Simulation summary

According to CCSD(T)//ωB97X-D3(BJ), gaseous GaH3(SMe2) (name: (dimethyl sulfide)trihydridogallium) (remark: not checked against measurements; the ion is at best metastable; a dipole-bound anion wouldn't show in this basis) has an AEA (anion consists of loosely bound fragments) of -0.16 eV.

According to r2SCAN-D4//ωB97X-D3(BJ), gaseous TiMe3 (name: trimethyltitanium) (remark: not checked against measurements; a ground state's spin is unsure) has an EA_ad of 0.38 eV and an anion vertical electron detachment energy (VEDE) of 0.74 eV.

At the ωB97M-V//ωB97X-D3(BJ) level, gaseous In(OSiMe3) (name: (trimethylsiloxo)indium) (remark: not checked against measurements) shows an EA_ad of 0.23 eV.

At the r2SCAN-D4//ωB97X-D3(BJ) level, gaseous Rh(MeCp)(C2H4)2 (name: bis(ethylene)(methylcyclopentadienyl)rhodium) (remark: not checked against measurements; the ion is at best metastable) shows an EA_ad of -0.06 eV and an anion vertical electron detachment energy (VEDE) of 0.46 eV.

At the ωB97M-V//ωB97X-D3(BJ) level, gaseous CH3NCCHC(O)CH3 (remark: not checked against measurements) shows an EA_ad of 0.26 eV.

According to ωB97M-V//ωB97X-D3(BJ), gaseous CF3OCF3 (name: bis(trifluoromethyl) ether) (remark: not checked against measurements) has an AEA (anion consists of loosely bound fragments) of 0.17 eV.

According to B2GP-PLYP-D3(BJ)//ωB97X-D3(BJ), gaseous Nb(NtBu)Cl2 (name: (tert-butylimido)dichloroniobium) (remark: not checked against measurements; a ground state's spin is unsure) has an EA_ad of 1.48 eV and an anion vertical electron detachment energy (VEDE) of 1.77 eV.

At the r2SCAN-D4//ωB97X-D3(BJ) level, gaseous 2-C4F8 (name: (E)-octafluoro-2-butene) (remark: this method's mean absolute error is over its lab check's limit; the ion is twisted about the double bond) shows an EA_ad of 1.02 eV.

At the B2GP-PLYP-D3(BJ)//ωB97X-D3(BJ) level, gaseous FeBr2(CO) (name: dibromo(carbonyl)iron) (remark: not checked against measurements; spin-contaminated) shows an EA_ad of 2.73 eV and an anion vertical electron detachment energy (VEDE) of 3.36 eV.

At the B2GP-PLYP-D3(BJ)//ωB97X-D3(BJ) level, gaseous SiHFClI (name: chlorofluoroiodosilane) (remark: not checked against measurements) shows an EA_ad of 0.74 eV and an anion vertical electron detachment energy (VEDE) of 2.54 eV.

According to ωB97M-V//ωB97X-D3(BJ), gaseous AlH2(OtBu) (name: (tert-butoxo)dihydridoaluminium) (remark: not checked against measurements; the ion is at best metastable) has an EA_ad of -0.01 eV and an anion vertical electron detachment energy (VEDE) of 0.79 eV.

At the CCSD(T)//ωB97X-D3(BJ) level, gaseous ZrMeCl2 (name: dichloro(methyl)zirconium) (remark: not checked against measurements; a ground state's spin is unsure) shows an EA_ad of 1.19 eV and an anion vertical electron detachment energy (VEDE) of 1.24 eV.